Simulation summary

| Crystal | Case | Method | Remark | Quadrupole coupling C_Q of ¹⁷O [MHz] |
|---|---|---|---|---|
| a-InGaZnO4 (low density, 4.75 g/cc) | O atom (bonded to 2 Ga and 1 Zn; 3.35 Å from the defect) at interstitial H (charge -1; as H on metal; nearest metals Ga at 1.6 Å, Ga at 2.0 Å, Ga at 2.8 Å, Zn at 3.3 Å and In at 3.4 Å) | HSE06 on r2SCAN geometries | such values missed their lab check; a learned potential made the glass; usually not the lowest form at this charge | 5.91 |